At the HISS level, interstitial O near the interface of SiO2 with the ±c faces of 4H-SiC (0.3 Å inside 4H-SiC at interface 1 with SiO2 (Si face, (0001)), bonds to 1 C plus 1 Si in the 0 charge state and to 2 Si in the -2 charge state) (remark: one site in one model; the defect moves or rebonds away from this site; its depth differs with its charge; the same calculation in HSE06 missed its lab check) shows a transition level above valence band of 4H-SiC (0/-2) of 2.87 eV.